[r2SCAN+rVV10] AlMe3 adsorbed on amorphous SiO2 with 4.1 OH per nm², coverage 0.69 per nm², reacted: split into AlC2H6 (on O) and CH3 (on Si), 1 Al-C bond opened (remark: this method missed its lab check; one small patch, and a learned potential made the glass; counts from the monomer, though the vapour can be largely dimers; the surface is metastable, as it has a lower form; other products may be lower): E_ads for reactive adsorption from the gas phase (negative if exothermic) = -2.37 eV
[r2SCAN+rVV10] SiH(NMe2)3 adsorbed on bare anatase TiO2(101), coverage 0.86 per nm², reacted: its Si on 1 O, rearranged, and in the adsorbate 1 Si-H bond opened and 1 N-H bond formed (remark: not checked against measurements; electrons probably enter the slab's conduction band, so it's sensitive to the cell and method; other products may be lower): E_ads for reactive adsorption from the gas phase (negative if exothermic) = -1.94 eV
[rev-vdW-DF2] MeSH adsorbed on bare Co(0001), coverage 1.19 per nm², reacted: split into CH3S (on Co) and H (on Co), 1 S-H bond opened (remark: the same calculation in r2SCAN+rVV10 missed its lab check; other products may be lower): E_ads for reactive adsorption from the gas phase (negative if exothermic) = -2.15 eV
[HSE06-D3//r2SCAN+rVV10] TaBr5 adsorbed on hydroxylated α-Al2O3(0001), with 15.3 bridging OH per nm², coverage 0.73 per nm², reacted: TaOHBr5 (with OH from the surface, unbound) (remark: not checked against measurements; other products may be lower): E_ads for reactive adsorption from the gas phase (negative if exothermic) = -1.70 eV
[r2SCAN+rVV10] HfCp(NMe2)3 adsorbed on bare rutile SnO2(110), coverage 0.78 per nm², reacted: split into HfC9H17N2 (on O) and C2H6N (on Sn), 1 Hf-N bond opened (remark: not checked against measurements; depends on the slab's thickness; other products may be lower): E_ads for reactive adsorption from the gas phase (negative if exothermic) = -3.19 eV
[r2SCAN+rVV10] W(NtBu)2(NMe2)2 adsorbed on bare Ru(0001), coverage 0.63 per nm², reacted: split into WC10H24N3 (on Ru) and C2H6N (on Ru), 1 W-N bond opened (remark: this method missed its lab check; other products may be lower): E_ads for reactive adsorption from the gas phase (negative if exothermic) = -4.10 eV
[r2SCAN+rVV10] ZrCp(NMe2)3 adsorbed on amorphous InGaZnO4 with 6.9 OH per nm², coverage 0.86 per nm², reacted: ZrC11H24N3 (with H from the surface, on Ga and O) (remark: not checked against measurements; one small patch, and a learned potential made the glass; the surface is metastable, as it has a lower form; other products may be lower): E_ads for reactive adsorption from the gas phase (negative if exothermic) = -2.47 eV
[RPBE-D3//r2SCAN+rVV10] atomic H adsorbed on Ge(110), with one H on each top Ge atom, coverage 0.74 per nm², reacted: H2 (with H from the surface, unbound) (remark: not checked against measurements; other products may be lower): E_ads for reactive adsorption from the gas phase (negative if exothermic) = -1.66 eV
[r2SCAN+rVV10] NH2 adsorbed on Si(100)-(2×1), with one NH2 and one H on each dimer, and every NH2 on the same side of the row, coverage 0.85 per nm², reacted: its N on 2 Si, inserted into a surface bond, and in the surface 1 Si-Si bond opened (remark: not checked against measurements; electrons probably enter the slab's conduction band, so it's sensitive to the cell and method; other products may be lower): E_ads for reactive adsorption from the gas phase (negative if exothermic) = -2.37 eV
[RPBE-D3//r2SCAN+rVV10] acetylacetone (enol) adsorbed on bare β-Ga2O3(010), coverage 0.73 per nm², reacted: split into C5H7O2 (on Ga) and H (on O), 1 O-H bond opened (remark: the surface is metastable, as it has a lower form; other products may be lower): E_ads for reactive adsorption from the gas phase (negative if exothermic) = -2.52 eV
[rev-vdW-DF2] GaMe3 adsorbed on bare C54-TiSi2(001), coverage 0.64 per nm², reacted: split into GaC2H6 (on Si and Ti) and CH3 (on Si and Ti), 1 Ga-C bond opened (remark: not checked against measurements; the thin slab distorts; the surface is metastable, as it has a lower form; other products may be lower): E_ads for reactive adsorption from the gas phase (negative if exothermic) = -2.08 eV
[r2SCAN+rVV10] acetic acid adsorbed on fluorinated bixbyite Y2O3(111), with 3.1 bridging F per nm², coverage 0.52 per nm², reacted: split into C2H3O2 (on Y) and H (on O), 1 O-H bond opened (remark: not checked against measurements; other products may be lower): E_ads for reactive adsorption from the gas phase (negative if exothermic) = -2.71 eV
[HSE06-D3//r2SCAN+rVV10] bare m-ZrO₂(1̄11) with adsorbed SOCl₂, coverage 0.75 per nm², reacted: split into SOCl (on O and Zr) and Cl (on Zr), 1 S-Cl bond opened (remark: not checked against measurements; other products may be lower): E_ads for reactive adsorption from the gas phase (negative if exothermic) = -3.29 eV
[RPBE-D3//r2SCAN+rVV10] XeF₂ on the (001) face of fluorinated monoclinic HfO₂ with 7.6 bridging F/nm², coverage 0.95 per nm², reacted: split into Xe (unbound) and 2 × F (on Hf), 2 Xe-F bonds opened (remark: not checked against measurements; one of several forms of this termination; the surface is metastable, as it has a lower form; other products may be lower): E_ads for reactive adsorption from the gas phase (negative if exothermic) = -0.97 eV
[ωB97M-V//r2SCAN+rVV10] Zr(NMe2)4 adsorbed on Si0.5Ge0.5(100), with OH on each dimer's Si and H on its Ge, on alternate sides of the row, coverage 0.82 per nm², reacted: ZrC8H25N4 (with H from the surface, on O) (remark: not checked against measurements; one random arrangement of the alloy; other products may be lower): E_ads for reactive adsorption from the gas phase (negative if exothermic) = -2.59 eV
[ωB97M-V//r2SCAN+rVV10] SiH2I2 adsorbed on hydroxylated wurtzite ZnO(10-10), with 3.0 terminal OH, 3.0 bridging OH and 3.0 H2O per nm², coverage 0.75 per nm², reacted: split into SiOH3I (with OH from the surface, unbound) and I (on Zn), 1 I-Si bond opened (remark: not checked against measurements; other products may be lower): E_ads for reactive adsorption from the gas phase (negative if exothermic) = -2.06 eV